Simulation summary

We ran PBEsol on the (110) ZnLi surface (space group #221) (d_slab = 8.6 Å) and found that its electronic DOS in a window of about ±0.2 eV centered on the Fermi energy is 0.453 states/eV per atom.
When a nanosheet of HfTe2 (space group #164) (2-layer-thick film) is calculated with SCAN, the electronic DOS in a window of about ±0.2 eV centered on the Fermi energy is 0.235 states/eV per atom.